Simulation summary

Solute Ti atoms in NV2 in No. 162 (element-rich limits at μ_i = μ_i(pure element) or where a vacancy formation energy reaches zero, other compounds neglected) was studied in PBEsol on r2SCAN geometries (remark: the same calculation in r2SCAN missed its lab check; this route is in doubt), where its activation energy for V-vacancy-mediated diffusion at equilibrium under V-rich conditions, referenced to the most stable site equals 5.65 eV and its equilibrium activation energy for diffusion by the V vacancy mechanism, relative to its most stable site (N-rich limit) equals 3.96 eV.
Solute Ir atoms in NV in No. 187 (element-rich limits at μ_i = μ_i(pure element) or where a vacancy formation energy reaches zero, other compounds neglected) was studied in DFT (r2SCAN) (remark: this method missed its lab check), where its activation energy for V-vacancy-mediated diffusion at equilibrium under V-rich conditions, referenced to the most stable site equals 6.79 eV and its equilibrium activation energy for diffusion by the V vacancy mechanism, relative to its most stable site (N-rich limit) equals 4.08 eV.